First-principles data

r2SCAN+rVV10 gives wz-AlN:Ca,Ge with 16.7% Ca and 16.7% Ge as percentages of all cation sites (0 GPa, Al32Ca8Ge8N48 quasirandom supercell, single configuration) a mean Born effective charge of N (perpendicular to c) of -2.60 e and a mean Born effective charge of N (along c) of -2.69 e.
r2SCAN+rVV10 gives wurtzite-type Al0.67Sc0.33N with lutetium substituted on 8.33% of the cation sites (0 GPa, Al28Sc16Lu4N48 quasirandom supercell, single configuration) a mean Born effective charge of N (perpendicular to c) of -2.80 e and a mean Born effective charge of N (along c) of -2.96 e.
r2SCAN+rVV10 gives wurtzite-type Ga0.75Sc0.25N with lanthanum substituted on 12.5% of the cation sites (0 GPa, Ga30Sc12La6N48 quasirandom supercell, single configuration) a mean Born effective charge of N (perpendicular to c) of -2.96 e and a mean Born effective charge of N (along c) of -3.12 e.
r2SCAN+rVV10 predicts that wurtzite Al0.67Sc0.33N co-doped with Be on 8.33% of cation sites and O on 8.33% of anion sites (0 GPa, Al28Sc16Be4N44O4 quasirandom supercell, single configuration) has a mean Born effective charge of N (perpendicular to c) of -2.72 e, a mean Born effective charge of N (along c) of -2.91 e, a mean Born effective charge of O (perpendicular to c) of -2.31 e and a mean Born effective charge of O (along c) of -2.46 e.
r2SCAN+rVV10 predicts that wz-AlN:Zn,Hf with 8.33% Zn and 8.33% Hf as percentages of all cation sites ((0001) film, +1% biaxial strain, one Al40Zn4Hf4N48 SQS) has a mean Born effective charge of N (perpendicular to c) of -2.60 e and a mean Born effective charge of N (along c) of -2.81 e.
r2SCAN+rVV10 predicts that wz-AlN:Zn,Hf with 16.7% Zn and 16.7% Hf as percentages of all cation sites (0 GPa, Al32Zn8Hf8N48 quasirandom supercell, single configuration) has a mean Born effective charge of N (perpendicular to c) of -2.66 e and a mean Born effective charge of N (along c) of -2.85 e.
r2SCAN+rVV10 gives wz-GaN:Zn,Si with 12.5% Zn and 12.5% Si as percentages of all cation sites (0 GPa, Ga36Zn6Si6N48 quasirandom supercell, single configuration) a mean Born effective charge of N (perpendicular to c) of -2.62 e and a mean Born effective charge of N (along c) of -2.75 e.
r2SCAN+rVV10 predicts that wz-AlN:Be,Ge with 25% Be and 25% Ge as percentages of all cation sites (0 GPa, Al24Be12Ge12N48 quasirandom supercell, single configuration) has a mean Born effective charge of N (perpendicular to c) of -2.49 e and a mean Born effective charge of N (along c) of -2.64 e.
r2SCAN+rVV10 predicts that wurtzite AlN with Mg on 16.7% of the cation sites and Hf on 16.7% of the cation sites ((0001) film at -2% biaxial strain, one quasi-random Al32Mg8Hf8N48 cell) has a mean Born effective charge of N (perpendicular to c) of -2.63 e and a mean Born effective charge of N (along c) of -2.79 e.
r2SCAN+rVV10 predicts that wz-AlN:Ca,Hf with 25% Ca and 25% Hf as percentages of all cation sites (0 GPa, Al24Ca12Hf12N48 quasirandom supercell, single configuration) has a mean Born effective charge of N (perpendicular to c) of -2.76 e and a mean Born effective charge of N (along c) of -2.91 e.
r2SCAN+rVV10 predicts that wurtzite AlN with Zn on 16.7% of the cation sites and Zr on 16.7% of the cation sites ((0001) film at -3% biaxial strain, one quasi-random Al32Zn8Zr8N48 cell) has a mean Born effective charge of N (perpendicular to c) of -2.72 e and a mean Born effective charge of N (along c) of -2.85 e.
r2SCAN+rVV10 predicts that wurtzite-type Al0.67Sc0.33N with gallium substituted on 8.33% of the cation sites ((0001) film, -3% biaxial strain, one Al28Sc16Ga4N48 SQS) has a mean Born effective charge of N (perpendicular to c) of -2.77 e and a mean Born effective charge of N (along c) of -2.87 e.
r2SCAN+rVV10 gives wz-AlN:Mg,Si with 16.7% Mg and 16.7% Si as percentages of all cation sites ((0001) film, +1% biaxial strain, one Al32Mg8Si8N48 SQS) a mean Born effective charge of N (perpendicular to c) of -2.52 e and a mean Born effective charge of N (along c) of -2.67 e.
r2SCAN+rVV10 predicts that wz-AlN:Be,Ti with 8.33% Be and 8.33% Ti as percentages of all cation sites (0 GPa, Al40Be4Ti4N48 quasirandom supercell, single configuration) has a mean Born effective charge of N (perpendicular to c) of -2.58 e and a mean Born effective charge of N (along c) of -2.79 e.
r2SCAN+rVV10 predicts that wz-GaN:Sr,Si with 8.33% Sr and 8.33% Si as percentages of all cation sites (0 GPa, Ga40Sr4Si4N48 quasirandom supercell, single configuration) has a mean Born effective charge of N (perpendicular to c) of -2.68 e and a mean Born effective charge of N (along c) of -2.81 e.
r2SCAN+rVV10 gives wurtzite-type Al0.67Sc0.33N with yttrium substituted on 8.33% of the cation sites ((0001) film, -2% biaxial strain, one Al28Sc16Y4N48 SQS) a mean Born effective charge of N (perpendicular to c) of -2.83 e and a mean Born effective charge of N (along c) of -2.94 e.